We ran r2SCAN on RuLa3 (space group Pnma) and found that its average Bader volume of La is 31.0 Å³ and its average Bader volume of Ru is 31.5 Å³.
When BeNa2GeO4 (space group P21/c) is calculated with r2SCAN, the average Bader volume of Na is 8.3 Å³, the average Bader volume of Be is 1.4 Å³, the average Bader volume of Ge is 7.9 Å³ and the average Bader volume of O is 16.3 Å³.
We ran r2SCAN on Al3PdSr (space group Pnma) and found that its average Bader volume of Sr is 19.5 Å³, its average Bader volume of Pd is 33.4 Å³ and its average Bader volume of Al is 16.5 Å³.
When C2H5O6P (space group P21/c) is calculated with r2SCAN+rVV10, the average Bader volume of C is 6.5 Å³, the average Bader volume of H is 2.9 Å³, the average Bader volume of P is 2.8 Å³ and the average Bader volume of O is 16.5 Å³.